When cubic Ir$_{2}$Mg$_{2}$Lu$_{3}$Dy$_{5}$ [F$\bar{4}$3m] is calculated with DFT-r2SCAN (remark: 4f moments left out), the magnetic moment per atom is 0.00 μB/atom.
We ran r²SCAN+rVV10 on orthorhombic CsSi$_{3}$P$_{2}$ [Amm2] and found that its magnetic moment per atom is 0.00 μB/atom.